Measurements on Tl2WO4 (hexagonal) find a density of 7.854 g/cm³. With r2SCAN+rVV10, we obtain for Tl2WO4 [F-43m] a volumetric mass density of 8.30 g cm⁻³, an energy relative to the most stable decomposition products of 333 meV per atom and an E<sub>coh</sub> of 4.93 eV per atom.
With r2SCAN, we obtain for CaGa<sub>2</sub>F<sub>6</sub> [P2<sub>1</sub>/c, monoclinic] a volumetric mass density of 2.52 g cm⁻³ and an E<sub>coh</sub> of 4.53 eV per atom.
With r2SCAN, we obtain for Cu<sub>2</sub>ZnIn [Pnma, orthorhombic] a volumetric mass density of 8.72 g cm⁻³, an energy relative to the most stable decomposition products of 59 meV per atom, an E<sub>coh</sub> of 2.94 eV per atom and a density of states at the Fermi energy of 0.23 per eV per atom.
Calculations on RbB<sub>2</sub>F<sub>7</sub> [P1, triclinic] with r2SCAN+rVV10 yield a volumetric mass density of 3.00 g cm⁻³, an energy relative to the most stable decomposition products of 0 meV per atom and an E<sub>coh</sub> of 5.14 eV per atom.
In experiments on MnF3 (C2/c), the density is 3.701 g/cm³ (monoclinic, VF3 type, powder, 291 K, X-ray diffraction). With r2SCAN+U, we obtain for MnF<sub>3</sub> [C2/c, monoclinic] a volumetric mass density of 3.67 g cm⁻³ and an energy relative to the most stable decomposition products of -82 meV per atom.
With r2SCAN+rVV10, we obtain for Tl<sub>2</sub>HgS<sub>2</sub> [Pbam, orthorhombic] a volumetric mass density of 8.17 g cm⁻³, an energy relative to the most stable decomposition products of 27 meV per atom and an E<sub>coh</sub> of 2.65 eV per atom.
With r2SCAN, we obtain for ZrWRe [Imma, orthorhombic] a volumetric mass density of 14.23 g cm⁻³, an energy relative to the most stable decomposition products of 2 meV per atom, an E<sub>coh</sub> of 7.36 eV per atom and a density of states at the Fermi energy of 0.56 per eV per atom.
Calculations on BaNiSb [P-6m2] with r2SCAN yield a volumetric mass density of 6.27 g cm⁻³, an energy relative to the most stable decomposition products of 117 meV per atom, an E<sub>coh</sub> of 3.78 eV per atom and a density of states at the Fermi energy of 0.86 per eV per atom.
Calculations on NaYBr<sub>4</sub> [P2/c, monoclinic] with r2SCAN yield a volumetric mass density of 3.67 g cm⁻³, an energy relative to the most stable decomposition products of 13 meV per atom and an E<sub>coh</sub> of 3.78 eV per atom.
Measurements on NaVO3 (β, metamunirite, Pnma) find a density of 2.877 g/cm³ (synthetic, specific gravity). Calculations on NaVO<sub>3</sub> [Ama2, orthorhombic] with r2SCAN yield a volumetric mass density of 2.74 g cm⁻³ and an E<sub>coh</sub> of 5.27 eV per atom.
Calculations on CdSb<sub>2</sub>S<sub>3</sub>Br<sub>2</sub> [P-3m1, trigonal] with r2SCAN+rVV10 yield a volumetric mass density of 4.86 g cm⁻³, an energy relative to the most stable decomposition products of 59 meV per atom and an E<sub>coh</sub> of 2.93 eV per atom.
Measurements on PbB2O4 (phase not stated) find a density of 5.598 g/cm³ (293 K, anhydrous). Calculations on PbB<sub>2</sub>O<sub>4</sub> [R-3, rhombohedral] with r2SCAN yield a volumetric mass density of 5.35 g cm⁻³, an energy relative to the most stable decomposition products of 33 meV per atom and an E<sub>coh</sub> of 6.03 eV per atom.
Calculations on BeHfF<sub>6</sub> [Cmcm, orthorhombic] with r2SCAN yield a volumetric mass density of 4.53 g cm⁻³, an energy relative to the most stable decomposition products of 17 meV per atom and an E<sub>coh</sub> of 5.77 eV per atom.
With r2SCAN, we obtain for Ca<sub>2</sub>AuAs [Fm-3m, cubic] a volumetric mass density of 6.20 g cm⁻³, an energy relative to the most stable decomposition products of 57 meV per atom and an E<sub>coh</sub> of 3.71 eV per atom.
With r2SCAN, we obtain for Be<sub>2</sub>Al<sub>2</sub>S<sub>5</sub> [C2, monoclinic] a volumetric mass density of 2.35 g cm⁻³, an energy relative to the most stable decomposition products of 29 meV per atom and an E<sub>coh</sub> of 4.50 eV per atom.
In experiments on SrAg (orthorhombic, Pnma), the density is 5.13 g/cm³ (X-ray diffraction). With PBE, we obtain for SrAg [Pm-3m] a volumetric mass density of 5.32 g cm⁻³, an energy relative to the most stable decomposition products of 53 meV per atom, an E<sub>coh</sub> of 2.34 eV per atom and a density of states at the Fermi energy of 0.90 per eV per atom.
With r2SCAN+rVV10, we obtain for PtTeI [Pmmn] a volumetric mass density of 8.64 g cm⁻³, an energy relative to the most stable decomposition products of 15 meV per atom, an E<sub>coh</sub> of 3.70 eV per atom and a density of states at the Fermi energy of 0.28 per eV per atom.
With r2SCAN+rVV10, we obtain for ordered Hg<sub>0.25</sub>Zn<sub>0.75</sub>O [I-4m2, tetragonal] a volumetric mass density of 6.93 g cm⁻³, an energy relative to the most stable decomposition products of 78 meV per atom and an E<sub>coh</sub> of 3.43 eV per atom.
Calculations on YbTl [Pm-3m] with r2SCAN yield a volumetric mass density of 11.43 g cm⁻³, an energy relative to the most stable decomposition products of -117 meV per atom, an E<sub>coh</sub> of 2.59 eV per atom and a density of states at the Fermi energy of 0.71 per eV per atom.
Calculations on NbWO5(OH) [P1] with r2SCAN+rVV10 yield a volumetric mass density of 5.94 g cm⁻³, an energy relative to the most stable decomposition products of 28 meV per atom and an E<sub>coh</sub> of 6.18 eV per atom.
With r2SCAN, we obtain for Ba<sub>2</sub>ThMn<sub>2</sub>As<sub>4</sub> [C2/m, monoclinic] a volumetric mass density of 6.15 g cm⁻³, an energy relative to the most stable decomposition products of 38 meV per atom and an E<sub>coh</sub> of 4.33 eV per atom.
Calculations on YPd2Ge2 [I4/mmm] with r2SCAN yield a volumetric mass density of 8.16 g cm⁻³, an energy relative to the most stable decomposition products of -24 meV per atom, an E<sub>coh</sub> of 4.85 eV per atom and a density of states at the Fermi energy of 0.47 per eV per atom.
With optB86b-vdW, we obtain for CaSeO<sub>2</sub> [P-1, triclinic] a volumetric mass density of 3.76 g cm⁻³.
With PBEsol, we obtain for Ti4MoTe4 [I4/m] a volumetric mass density of 7.19 g cm⁻³ and a density of states at the Fermi energy of 0.63 per eV per atom.
With r2SCAN, we obtain for AgPbTeI [P3m1, trigonal] a volumetric mass density of 6.67 g cm⁻³, an energy relative to the most stable decomposition products of 45 meV per atom and an E<sub>coh</sub> of 2.71 eV per atom.
With rev-vdW-DF2, we obtain for TlSbS<sub>4</sub> [P4/nbm, tetragonal] a volumetric mass density of 5.31 g cm⁻³ and a density of states at the Fermi energy of 0.008 per eV per atom.
With r2SCAN, we obtain for LiHf3N4 [R-3m] a volumetric mass density of 10.76 g cm⁻³, an energy relative to the most stable decomposition products of 80 meV per atom, an E<sub>coh</sub> of 6.72 eV per atom and a density of states at the Fermi energy of 0.14 per eV per atom.
Calculations on NaBiO<sub>2</sub> [C2/c, monoclinic] with r2SCAN+rVV10 yield a volumetric mass density of 7.25 g cm⁻³, an energy relative to the most stable decomposition products of -34 meV per atom and an E<sub>coh</sub> of 3.87 eV per atom.
Calculations on PdCuH<sub>2</sub> [R-3m, rhombohedral] with r2SCAN yield a volumetric mass density of 8.93 g cm⁻³, an energy relative to the most stable decomposition products of 130 meV per atom, an E<sub>coh</sub> of 3.11 eV per atom and a density of states at the Fermi energy of 0.16 per eV per atom.
Calculations on HfTiInC [P6<sub>3</sub>mc, hexagonal] with r2SCAN+rVV10 yield a volumetric mass density of 9.06 g cm⁻³, an energy relative to the most stable decomposition products of 22 meV per atom, an E<sub>coh</sub> of 6.30 eV per atom and a density of states at the Fermi energy of 0.26 per eV per atom.
With r2SCAN, we obtain for KBeSb [P63/mmc] a volumetric mass density of 3.39 g cm⁻³, an energy relative to the most stable decomposition products of 23 meV per atom and an E<sub>coh</sub> of 2.76 eV per atom.
With vdW-DF-cx, we obtain for NbSbHS2 [P-6m2] a volumetric mass density of 5.03 g cm⁻³, an energy relative to the most stable decomposition products of 161 meV per atom and a density of states at the Fermi energy of 0.25 per eV per atom.